| formula | space group | method | result |
|---|---|---|---|
| Mn2NiSb | Pmn21 | DFT-r2SCAN | formation enthalpy -0.1 eV per atom |
| YAl3N4 | Cmc21 | DFT-r2SCAN | average volume per atom 12 Å³/atom |